Simulation summary

## splitting of a free IrF2 molecule into neutral IrF and F fragments
ωB97M-V//ωB97X-D3(BJ) results
remark: not checked against measurements
bond cleavage energy at 0 K: 4.92 eV